DFT results

| formula | space group | functional | remark | S-wave velocity of the polycrystalline material [km s⁻¹] | elastic-constant Debye temperature TD [K] |
|---|---|---|---|---|---|
| SiAsPO7 | P21 | MACE-MPA-0 (machine-learned potential) | - | 4.619 | 695.8 |
| Mg3ZnCd2Te6 | Cm, monoclinic | PET-OMat-S (machine-learned potential) | - | 1.712 | 176.0 |
| Ir2PdNiSiGe3 | Pm, monoclinic | MACE-MPA-0 (machine-learned potential) | - | 2.375 | 320.3 |
| CaZnCr4S8 | F-43m, cubic | PET-OMat-S (machine-learned potential) | - | 2.371 | 295.8 |
| AlIn3PAs2Sb | Amm2 | PET-OMat-S (machine-learned potential) | - | 1.641 | 192.8 |
| CoPdPtNi | Pm, monoclinic | EAM (force field) | - | 2.103 | 301.2 |
| ordered Si0.75Ge0.25C | P-43m, cubic | CHGNet 0.3.0 (machine-learned potential) | - | 3.548 | 537.9 |
| LuGaAl2O6 | R3, rhombohedral | MACE-MPA-0 (machine-learned potential) | - | 3.724 | 571.9 |
| CdHg2S3 | Cmc21, orthorhombic | PET-OMat-S+D3(BJ) (machine-learned potential) | - | 1.518 | 172.8 |
| AlInGa2Cu2O8 | Pm, monoclinic | MACE-MPA-0 (machine-learned potential) | - | 2.699 | 405.0 |
| Fe3Pt6Ni2Ag | C2/m | EAM (force field) | - | 1.918 | 272.1 |
| LuInAl2O6 | R3, rhombohedral | MACE-MPA-0 (machine-learned potential) | - | 3.574 | 539.8 |
| In8TeSeS6 | Cm, monoclinic | PET-OMAD-S (machine-learned potential) | doubtful: it relaxed to a cell whose proportions differ from the given one's by over 8% | 1.763 | 200.3 |
| ordered Al0.5Ga0.5P | P-4m2, tetragonal | PET-MAD-S 1.6 (machine-learned potential) | - | 3.859 | 466.8 |
| Cs3KAg4Ti2Te8 | Amm2, orthorhombic | PET-OMat-S+D3(BJ) (machine-learned potential) | - | 1.412 | 145.2 |
| Ag2In2TeSe3 | Fmm2, orthorhombic | DFT (PBEsol) | - | 1.544 | 169.5 |